Calculated properties

C54 TiGe₂ | r2SCAN meta-GGA | electron-phonon-coupling-weighted log-average phonon energy 20.4 meV | r2SCAN-calculated λ × mean-squared phonon energy 167 meV²
rhombohedral SnY₂Cl₂ in R3̄m | r2SCAN+rVV10 | formation enthalpy -1.79 eV atom⁻¹
Ta3N4 in Pm-3m | r2SCAN meta-GGA | volume per atom 11.2 Å³/atom
tetragonal Ir₅Sc₂P₂ in P4/mmm | r2SCAN meta-GGA | volume per atom 15.0 Å³/atom